Simulation summary

Compound; Space group; Case; Functional; Remark; Result
Pb3Zr2TiO9; Cm; -; WC; doubtful: it includes the strain energy of another functional's geometry; formation energy -2.45 eV per atom
monoclinic In4As3Sb; Cm, no. 8; neutral vacancy on the indium sublattice (VIn) (site 5 of 6), 32-atom simulation cell; r2SCAN meta-GGA; -; "mean outward shift of the defect site's first shell of neighbours -0.367 Å; largest shift of a host atom 0.656 Å"
orthorhombic ZnGeN2; Pna21; (100) surface, 5.4 Å film; DFT (PBEsol); -; electron affinity 4.12 eV
orthorhombic LaYO2I2; Imma, no. 74; -; r²SCAN+rVV10; -; formation energy -3.20 eV per atom
tetragonal SrZnPF; P4/nmm, no. 129; (100) face, thickness t = 8.1 Å; DFT (PBE); -; electron affinity 2.57 eV
orthorhombic Hf3TiSi2Ge2; Fmmm, no. 69; -; DFT (PBE); -; "density 9.194 g/cm³; mean distance to the nearest neighbour 2.706 Å; lattice constant a 7.587 Å; lattice constant b 7.722 Å; lattice constant c 9.678 Å; mean distance from Ti to its 12 nearest neighbours 2.959 Å"
BiSb3Se2Te4; P1; neutral Te vacancy (next to 1 Bi and 5 Sb), 30-atom cell, from the pure elements; PBE+D3(BJ); -; formation energy 1.72 eV
orthorhombic BaSrZn2O2S2; Amm2, no. 38; (010) face, thickness t = 5.8 Å; r2SCAN meta-GGA; -; ionization energy 4.94 eV